Calculated properties

pyrochlore Y₂Ge₂O₇ (space group Fd3̄m)
functional: r2SCAN
electronic part of the relative permittivity at the r²SCAN level: 4.08

LaKSiSe₄ (space group P2₁)
functional: r2SCAN+rVV10
K0: 24 GPa

Mg3Ir4Sn (space group Pmmm)
functional: r2SCAN
net magnetic moment μ: 0.00 μB/atom

Ta₂HfN (space group P4/nmm)
functional: r2SCAN
average volume per atom: 15.1 Å^3/atom

Bi4Sb2S9 (space group C2/c)
functional: r2SCAN+rVV10
net magnetic moment μ: 0.00 μB/atom

TcTa₃ (102) surface (space group P4/mmm)
functional: r2SCAN
E_surf: 2.88 J/m^2

Ta3GaC (space group Cmcm), interstitial N
functional: r2SCAN
single-atom nitrogen binding energy in the host: 0.44 eV
relaxation volume of one N interstitial: 8.1 Å^3
net spin moment change of the simulation cell after inserting one nitrogen atom: 0.00 μB

InPr₃C (space group Pm3̄m)
functional: r2SCAN
mass density: 6.55 g/cm³
Fermi-level density of states: 0.337 per eV per atom